Calculated properties

compound & symmetry & case & theory & remark & result \\
\hline
C$_{20}$H$_{14}$N$_2$ & P$\bar{1}$ & P = 1 GPa & r2SCAN+D3(BJ)-ATM & - & calculated smallest direct gap 2.267 eV \\
δ-O$_5$PV & - & ε_[001] = -1%, uniaxial & GW (G₀W₀@r2SCAN) & - & calculated smallest direct gap 4.004 eV \\
ordered Cs$_{1.5}$Na$_{1.5}$Sb & P3m1 & lattice fixed to that of Cs$_3$Na$_3$Bi$_2$ & DFT-HSE06 & - & calculated smallest direct gap 0.543 eV \\
C$_8$H$_8$O$_2$Te$_2$ & P$\bar{1}$ & - & N12-SX & - & calculated smallest direct gap 1.258 eV \\
I$_2$KTl & R$\bar{3}$m & P = 8 GPa & DFT-r2SCAN & - & calculated smallest direct gap 3.496 eV \\
SrPbPI & Pmm2 & - & HISS & - & calculated smallest direct gap 1.853 eV; median energy of the optical transitions 4.533 eV \\
y-O$_7$Si$_2$Y$_2$ & - & (001) in-plane biaxial strain of +2% & DFT-PBEsol & - & calculated smallest direct gap 5.155 eV \\
C$_{20}$H$_8$O$_2$ & P2$_1$/c & - & HSE06+D3 & - & calculated smallest direct gap 2.531 eV \\
Cd$_6$Hg$_2$S$_7$Se & P3m1 & - & DFT-PBEsol & - & calculated smallest direct gap 0.274 eV \\
BeAg2SnSe4 & I-42m & +2% biaxial strain in the (001) plane & DFT-r2SCAN & doubtful: the gap is so narrow that the bands may be crossed or inverted & calculated smallest direct gap 0.089 eV \\
Bi$_2$CuK$_5$ & R$\bar{3}$m & - & sX-LDA & - & calculated smallest direct gap 0.475 eV \\
CaH2S2 & P-3m1 & - & r2SCAN+rVV10 & - & calculated smallest direct gap 4.235 eV \\